{"compound": "a single Ru adatom on Mo(110) with Co in a quarter of its top layer", "method": "transition-state theory on r2SCAN+rVV10 with PBEsol's prefactor", "remark": "not checked against measurements; the added element's arrangement is assumed; the prefactor is assumed, and may be tenfold off", "rate per path of exchange with a surface atom (25 °C) [s⁻¹]": 1.6e-11, "rate per path of exchange with a surface atom (100 °C) [s⁻¹]": 7.1e-07, "rate per path of exchange with a surface atom (250 °C) [s⁻¹]": 0.14, "rate per path of exchange with a surface atom (400 °C) [s⁻¹]": 130}
{"compound": "single Ru adatom on a single pseudomorphic layer of Au on W(110)", "method": "transition-state theory on RPBE with r2SCAN+rVV10's prefactor", "remark": "not checked against measurements; the added element's arrangement is assumed; the prefactor is assumed, and may be tenfold off", "rate per path of exchange with a surface atom (25 °C) [s⁻¹]": 2.2e+07, "rate per path of exchange with a surface atom (100 °C) [s⁻¹]": 2.3e+08, "rate per path of exchange with a surface atom (250 °C) [s⁻¹]": 3.3e+09, "rate per path of exchange with a surface atom (400 °C) [s⁻¹]": 1.4e+10}
{"compound": "lone Ru adatom on Ru(0001) capped with one pseudomorphic Co monolayer", "method": "transition-state theory on r2SCAN+rVV10 with PBEsol's prefactor", "remark": "not checked against measurements; a lower site may have been missed; the adatom is metastable, as it's lower once it enters or rearranges the surface; it's partly embedded in the top layer; functionals disagree on its spin; the added element's arrangement is assumed; the prefactor is assumed, and may be tenfold off", "rate per path of exchange with a surface atom (25 °C) [s⁻¹]": 55, "rate per path of exchange with a surface atom (100 °C) [s⁻¹]": 9100, "rate per path of exchange with a surface atom (250 °C) [s⁻¹]": 3.1e+06, "rate per path of exchange with a surface atom (400 °C) [s⁻¹]": 7.7e+07}
{"compound": "a single Pt adatom on Rh(100)", "method": "transition-state theory on PBEsol with r2SCAN+rVV10's prefactor", "remark": "the same calculation in r2SCAN+rVV10 missed its lab check on barriers; the prefactor is assumed, and may be tenfold off", "rate per path of exchange with a surface atom (25 °C) [s⁻¹]": 5.6e-10, "rate per path of exchange with a surface atom (100 °C) [s⁻¹]": 1.2e-05, "rate per path of exchange with a surface atom (250 °C) [s⁻¹]": 1.1, "rate per path of exchange with a surface atom (400 °C) [s⁻¹]": 580}
{"compound": "single Ru adatom on Ag-substituted Cu(111) (Ag in 1/4 of the top layer)", "method": "transition-state theory on r2SCAN+rVV10", "remark": "not checked against measurements; the added element's arrangement is assumed; the prefactor is assumed, and may be tenfold off", "rate per path of exchange with a surface atom (25 °C) [s⁻¹]": 3.6e-06, "rate per path of exchange with a surface atom (100 °C) [s⁻¹]": 0.014, "rate per path of exchange with a surface atom (250 °C) [s⁻¹]": 180, "rate per path of exchange with a surface atom (400 °C) [s⁻¹]": 33000}
{"compound": "a single Rh adatom on Ta(100)", "method": "transition-state theory on PBEsol with r2SCAN+rVV10's prefactor", "remark": "the same calculation in r2SCAN+rVV10 missed its lab check on barriers; the prefactor is assumed, and may be tenfold off", "rate per path of exchange with a surface atom (25 °C) [s⁻¹]": 6e-24, "rate per path of exchange with a surface atom (100 °C) [s⁻¹]": 8.8e-17, "rate per path of exchange with a surface atom (250 °C) [s⁻¹]": 1.3e-08, "rate per path of exchange with a surface atom (400 °C) [s⁻¹]": 0.00044}
{"compound": "single Mo adatom on Sb-substituted Co(0001) (Sb in 1/4 of the top layer)", "method": "transition-state theory on r2SCAN+rVV10 with RPBE's prefactor", "remark": "not checked against measurements; the adatom is metastable, as it's lower once it enters or rearranges the surface; the added element's arrangement is assumed; the prefactor is assumed, and may be tenfold off", "rate per path of exchange with a surface atom (25 °C) [s⁻¹]": 1.4, "rate per path of exchange with a surface atom (100 °C) [s⁻¹]": 380, "rate per path of exchange with a surface atom (250 °C) [s⁻¹]": 230000, "rate per path of exchange with a surface atom (400 °C) [s⁻¹]": 8e+06}
{"compound": "single Ir adatom on the Ir_0.75Sn_0.25 surface alloy on Ir(111) (alloyed in the top layer only)", "method": "transition-state theory on PBEsol with r2SCAN+rVV10's prefactor", "remark": "not checked against measurements; the added element's arrangement is assumed; the prefactor is assumed, and may be tenfold off", "rate per path of exchange with a surface atom (25 °C) [s⁻¹]": 0.55, "rate per path of exchange with a surface atom (100 °C) [s⁻¹]": 160, "rate per path of exchange with a surface atom (250 °C) [s⁻¹]": 100000, "rate per path of exchange with a surface atom (400 °C) [s⁻¹]": 3.7e+06}
{"compound": "a single Mo adatom on Al(100)", "method": "transition-state theory on PBEsol", "remark": "the same calculation in r2SCAN+rVV10 missed its lab check on barriers; the adatom is metastable, as it's lower once it enters or rearranges the surface; functionals disagree on its spin; the prefactor is assumed, and may be tenfold off", "rate per path of exchange with a surface atom (25 °C) [s⁻¹]": 1.4e+11, "rate per path of exchange with a surface atom (100 °C) [s⁻¹]": 3.8e+11}